Calculated properties

Si3Ge (P-4m2) with Tl on 4.17% of the Si sites (1.5×10²¹ cm⁻³), ordered alloy, periodic array of neutral dopants, site beside 2 Si and 2 Ge, at the undoped r2SCAN lattice, site symmetry mm2, no spin-orbit coupling by HSE06 on r2SCAN geometries (remark: not checked against measurements; another form is close in energy, and other methods may prefer it) → shift on doping of the fourth-lowest level into which the valence band edge splits 0.404 eV, spectral weight of the fourth-lowest level into which the valence band edge splits 39 %
bulk Ge (Fd-3m) containing O_Ge defects at a site fraction of 0.781% (3.4×10²⁰ cm⁻³), periodic array of neutral dopants, at the undoped r2SCAN lattice, site symmetry mm2, no spin-orbit coupling, conduction band edge taken at L by TASK on r2SCAN geometries (remark: not checked against measurements; another form is close in energy, and other methods may prefer it; its carriers are neither clearly free nor bound; the valence band edge is ill-defined) → shift on doping of the fourth-lowest level into which the valence band edge splits 0.409 eV, spectral weight of the fourth-lowest level into which the valence band edge splits 13 %